DFT results

At the r²SCAN+rVV10 level, orthorhombic CsCu2Cl3 in Cmcm, #63 shows a conduction-band effective mass of 0.42 m_e.
At the r2SCAN level, Na8CmSi6O18 in R-3m shows a conduction-band effective mass of 3.60 m_e.
At the r²SCAN+rVV10 level, C18H10Cl2N2O2 in P-1 shows a conduction-band effective mass of 4.60 m_e.
At the r²SCAN+rVV10 level, triclinic C16H10CdCl2N10S2 in P-1, #2 shows a conduction-band effective mass of 4.30 m_e.
According to r²SCAN+U, orthorhombic Mn2OCl2 in Fddd, #70 has a conduction-band effective mass of 0.45 m_e.
According to r2SCAN, KO2 in C2/c has a conduction-band effective mass of 25.00 m_e.
At the r2SCAN level, Pr2Be2SiO7 melilite shows a conduction-band effective mass of 0.91 m_e.
At the r²SCAN+rVV10 level, monoclinic Rb5TlCl6 in C2/m, #12 shows a conduction-band effective mass of 1.20 m_e.
At the r2SCAN level, triclinic CaAg2ZnF8 in P-1, #2 shows a conduction-band effective mass of 12.00 m_e.
According to r²SCAN+rVV10, monoclinic CsCrP2OS6 in C2, #5 has a conduction-band effective mass of 7.00 m_e.
According to r²SCAN+U, CrPO4 in Imma has a conduction-band effective mass of 4.60 m_e.
According to r²SCAN+rVV10, AgSeCl4 in C2/c has a conduction-band effective mass of 0.94 m_e.
According to r2SCAN, rhombohedral CaSc2HfO6 in R3, #146 has a conduction-band effective mass of 4.00 m_e.
According to r²SCAN+rVV10, monoclinic boron disulfide (BS2) in P2_1/c, #14 has a conduction-band effective mass of 1.40 m_e.
At the r²SCAN+rVV10 level, monoclinic Rb2YBiS4 in P2/m, #10 shows a conduction-band effective mass of 0.45 m_e.
At the r2SCAN level, monoclinic Ga2TiO5 in C2/c, #15 shows a conduction-band effective mass of 1.50 m_e.
At the r²SCAN+U level, Na4MnTeO6 in C2 shows a conduction-band effective mass of 0.45 m_e.
At the r²SCAN+rVV10 level, Na2Sr5Cl12 in C2/m shows a conduction-band effective mass of 0.47 m_e.
According to r2SCAN, orthorhombic LiTlPu2S4 in Cmcm, #63 has a conduction-band effective mass of 5.40 m_e.
According to r²SCAN+U, monoclinic NaNiF4 in P2_1/c, #14 has a conduction-band effective mass of 9.60 m_e.
At the r2SCAN level, orthorhombic La2TiN3H in Immm, #71 shows a conduction-band effective mass of 0.32 m_e.
According to r²SCAN+rVV10, triclinic C35H24N2O14Rh2 in P-1, #2 has a conduction-band effective mass of 2.40 m_e.
According to r²SCAN+rVV10, cubic Cs2NaYI6 in Fm-3m, #225 has a conduction-band effective mass of 1.40 m_e.
According to r2SCAN, orthorhombic zirconium(IV) pyrophosphate (ZrP2O7) in Pnnm, #58 has a conduction-band effective mass of 0.99 m_e.
At the r2SCAN level, Al2O3 in Pbca shows a conduction-band effective mass of 0.40 m_e.
According to r²SCAN+U, LiCaMnF6 in C2/c has a conduction-band effective mass of 27.00 m_e.
According to r²SCAN+rVV10, monoclinic gallium(III) iodide (GaI3) in P2_1/c, #14 has a conduction-band effective mass of 2.40 m_e.
According to r2SCAN, hexagonal NaBaNiH3 in P6_3/mmc, #194 has a conduction-band effective mass of 0.49 m_e.
At the r2SCAN level, rhombohedral YIrF6 in R-3, #148 shows a conduction-band effective mass of 1.90 m_e.
At the r²SCAN+rVV10 level, rhombohedral Rb3Dy3HfS8 in R-3m, #166 shows a conduction-band effective mass of 0.62 m_e.
According to r²SCAN+rVV10, triclinic K2BiHCl6 in P1, #1 has a conduction-band effective mass of 3.40 m_e.
According to r²SCAN+rVV10, orthorhombic Hg2CdSeS2 in Cmc2_1, #36 has a conduction-band effective mass of 0.05 m_e.